Q: What does PBEsol give for ordered Y2HfAs1.5P1.5 in Cm?
A: The volume is 21.1 Å³ per atom.

Q: What does r2SCAN+SOC give for Hf5Si3 in P63/mcm?
A: The density of states within about 0.4 eV of the Fermi level is 0.460 states/eV per atom.

Q: What does HSE06 give for a (110) film of ScSbSe (about 11 Å thick (on the ordered crystal's own axes))?
A: The density of states within about 0.2 eV of the Fermi level is 0.318 states/eV per atom.

Q: What does PBEsol give for the (10-10) facet of HfMoSi in P-62m (18.2 Å film)?
A: The density of states within about 0.2 eV of the Fermi level is 0.891 states/eV per atom.

Q: What does HSE06+D3(BJ) give for Ag2RhBr6 in P-31m (remark: doubtful: it includes the strain energy of another functional's geometry)?
A: The formation energy is -0.57 eV per atom.

Task: estimate the HSE06 result for ZrHf2Ta2Co in I-4m2.
Answer: calculated band gap 0.00 eV

Task: estimate the PBEsol result for a neutral P-on-Ga antisite (site 1 of 5) in Ga5AlNP5 in Pm (24-atom cell, from the pure elements).
Answer: formation energy 2.29 eV

Q: What does LDA give for the (100) facet of CaIrB in C2/m (10.4 Å film)?
A: The density of states within about 0.2 eV of the Fermi level is 0.339 states/eV per atom.

Q: What does OFR2 give for the (010) facet of CuInS2 in Pna2_1 (11.6 Å film) (remark: doubtful: it includes the strain energy of another functional's geometry)?
A: The surface energy is 0.49 J/m².

Task: estimate the r2SCAN result for Mn(Re) in ReAgF6 in R-3 (1 in 4).
Answer: density of states within about 0.4 eV of the Fermi level 0.320 states/eV per atom, spin polarisation near the Fermi level 90.10 %, net spin moment of the cell 8 μB and largest spin moment on one atom 2.625 μB

Task: estimate the r2SCAN result for the (100) facet of BaPd2Sb2 in P4/nmm (4.7 Å film).
Answer: work function 3.50 eV

Q: What does r2SCAN give for the (001) facet of orthorhombic perovskite LaYO3 (5.8 Å film)?
A: The calculated smallest direct gap is 3.661 eV.

Q: What does SG4 give for Ga substituting for Al (4-fold site) in ScNiAl4 in P21/m (1 in 16)?
A: The density of states within about 0.4 eV of the Fermi level is 0.328 states/eV per atom.

Task: estimate the PET-OMAD-S (machine-learned potential) result for Ge(B) in Ga2AlBN4 in P-42m (1 in 4).
Answer: substitution energy 1.05 eV

Q: What does WC give for the (11-20) facet of Ba2Pt6AlP in R-3m (9.8 Å film)?
A: The density of states within about 0.2 eV of the Fermi level is 0.603 states/eV per atom.

Q: What does PBEsol give for the (10-10) facet of C14 Mg2Lu in P6_3/mmc (5.1 Å film)?
A: The work function is 3.53 eV.

Task: estimate the r2SCAN result for Fe7Ni in I4/mmm.
Answer: density of states within about 0.4 eV of the Fermi level 0.529 states/eV per atom, spin polarisation near the Fermi level -51.56 % and largest spin moment on one atom 2.907 μB

Q: What does r2SCAN give for the (11-20) facet of CuCrS2 in R3m (5.2 Å film)?
A: The work function is 5.22 eV.

Q: What does PBEsol give for SrGeN2 in I-42d (remark: without LO-TO splitting)?
A: The highest zone-center phonon frequency is 773 cm⁻¹.

Q: What does r2SCAN give for the (101) facet of Ti2TaCo3 in P4/mmm (11.0 Å film)?
A: The surface energy is 1.98 J/m².

Task: estimate the HSEsol result for ordered Sr0.5Ca0.5Pd2In in P-6m2.
Answer: density of states within about 0.4 eV of the Fermi level 0.396 states/eV per atom

Q: What does PBEsol give for K substituting for La (3-fold site) in La5Pt2Sn in Fmmm (1 in 20)?
A: The substitution energy is 1.48 eV.

Task: estimate the r2SCAN result for Zr3In in P6_3/mmc.
Answer: formation energy -0.28 eV per atom

Q: What does PBEsol+DMFT give for FeGa3 in P4_2/mnm?
A: The calculated band gap is 0.35 eV.